{"compound": "bond-breaking step Rh(CH2CHCH2)3* → Rh(CH2CHCH2)2(CH2CHCH)* + hydrogen adatom on rhodium (111) with a preadsorbed CO density of 7.6 nm⁻²", "system": "periodic surface cell of 1.57 square nanometres", "method": "optB88-vdW//rev-vdW-DF2", "remark": "the same calculation in rev-vdW-DF2 missed its lab check on clean surfaces' barriers; any barrier to entering the layer is left out", "transition-state level on the energy profile, with the gas-phase reactant as zero [eV]": -1.51}